silver antimonide (Ag3Sb) (Pmm2, #25) (ε_[001] = -1%, uniaxial) was studied in LDA, where its density of states N(E) averaged over approximately EF ± 0.2 eV equals 0.292 states/eV per atom and its avg. Fermi velocity vF equals 9.255 10⁵ m/s.

Within PBEsol, gamma-TiH (P42/mmc) (+1.5% biaxial strain in the (001) plane) is found to have a density of states N(E) averaged over approximately EF ± 0.2 eV of 0.577 states/eV per atom, an avg. Fermi velocity vF of 2.526 10⁵ m/s, a ΔE vs. the undeformed cell of 2.650 meV atom⁻¹ and an average of the two in-plane principal stresses (tension taken as positive) of 2.696 GPa.

Within r2SCAN, orthorhombic copper germanium selenide (Imm2, #44) (+1% biaxial strain parallel to (001), zero out-of-plane strain) is found to have a density of states N(E) averaged over approximately EF ± 0.2 eV of 0.139 states/eV per atom.

Ni3Cu4 intermetallic (I4/mmm, #139) (pressure: 4 GPa) was studied in PBEsol, where its density of states N(E) averaged over approximately EF ± 0.2 eV equals 0.879 states/eV per atom, its spin polarization around the Fermi energy equals -39.45 % and its largest atomic spin magnetic moment equals 0.384 μ_B.

Within TPSS, Ti2HfCN2 (P3m1) (+1% biaxial strain in the (0001) plane) is found to have a density of states N(E) averaged over approximately EF ± 0.2 eV of 0.367 states/eV per atom.

Mg7Ti intermetallic (P-6m2, #187) (+0.75% (0001) biaxial strain) was studied in AM05, where its density of states N(E) averaged over approximately EF ± 0.2 eV equals 0.674 states/eV per atom, its spin polarization around the Fermi energy equals 6.56 % and its largest atomic spin magnetic moment equals 1.186 μ_B.

PdNiGeSi (Pm, #6) was studied in PBEsol, where its density of states N(E) averaged over approximately EF ± 0.2 eV equals 0.294 states/eV per atom.

Within AM05, Ca6BiSiN2 (Fm-3m, #225) is found to have a density of states N(E) averaged over approximately EF ± 0.2 eV of 0.522 states/eV per atom.

Within PBEsol, ZrC (P63/mmc) (started as P63/mmc) is found to have a density of states N(E) averaged over approximately EF ± 0.2 eV of 0.157 states/eV per atom, an avg. Fermi velocity vF of 6.490 10⁵ m/s and a relative energy (rocksalt phase = 0) of 159.8 meV atom⁻¹.

Within LDA (VWN), niobium molybdenum nitride (NbMoN2) (P-3m1, #164) (strained +1.5% in shear between [1-100] and [0001]) is found to have a density of states N(E) averaged over approximately EF ± 0.2 eV of 0.386 states/eV per atom.

NiW2 intermetallic (Fm-3m, #225) was studied in WC, where its density of states N(E) averaged over approximately EF ± 0.2 eV equals 1.274 states/eV per atom and its avg. Fermi velocity vF equals 3.526 10⁵ m/s.

Within r²SCAN+rVV10, SrZrPd4Al4 intermetallic (P4mm, #99) is found to have a density of states N(E) averaged over approximately EF ± 0.2 eV of 0.580 states/eV per atom.